According to HSE, the point defect Na_C in 3C-carborundum has a nearest-neighbour distance dNN of Na (neighbour: Si), charge +3 of 2.35 angstrom, a displacement of Na from the lattice site in charge state +3 of 0.95 angstrom, a nearest-neighbour distance dNN of Na (neighbour: Si), charge +2 of 2.31 angstrom, a displacement of Na from the lattice site in charge state +2 of 0.93 angstrom, a nearest-neighbour distance dNN of Na (neighbour: Si), charge +1 of 2.35 angstrom and a displacement of Na from the lattice site in charge state +1 of 0.95 angstrom.